r2SCAN run on O₄₈ReSi₂₃ (P1, triclinic) finished: atomic volume = 23.4 Å^3/atom
revTPSS run on CaAgIn4 (Cmcm) finished: total magnetic moment per atom = 0.00 μB per atom
HSE06 run on InLa₃O₆ (Cmc2₁, orthorhombic) finished: theoretical min. direct gap = 4.42 eV, theoretical band gap with SOC = 4.24 eV
r2SCAN run on rhombohedral Bi (R-3m), (01-12) surface finished: specific surface energy = 0.28 J m⁻²; vs experiment: Bi (phase not stated): mean surface energy 0.55 J/m² (523 K)
LDA run on ZnTi4N3 (P63/mmc) finished: atomic volume = 10.7 Å^3/atom
r2SCAN+rVV10 run on ordered ZnSe₀.₂S₀.₈ (I-4m2, tetragonal) finished: total magnetic moment per atom = 0.00 μB per atom
HSE06 run on Sr4Zr3O10 (Pbca) finished: theoretical min. direct gap = 5.39 eV, theoretical band gap with SOC = 5.33 eV, D_calc = 5.31 g/cm3, decomposition energy ΔEd (compound minus competing phases) = 3 meV atom⁻¹
r2SCAN+rVV10 run on BaCuSb₂ (P4/nmm, tetragonal) finished: heat of formation = -0.63 eV atom⁻¹
HSE06 run on russellite Bi₂O₆W finished: theoretical min. direct gap = 3.37 eV, theoretical band gap with SOC = 3.35 eV
r2SCAN+rVV10 run on Bi₁₄Br₁₆Pd (P-1, triclinic) finished: total magnetic moment per atom = 0.00 μB per atom
r2SCAN+rVV10 run on BN (P63/mmc), (0001) surface finished: ionisation energy = 5.77 eV
r2SCAN run on Pd₃Se₂ (Cmcm, orthorhombic) finished: atomic volume = 17.2 Å^3/atom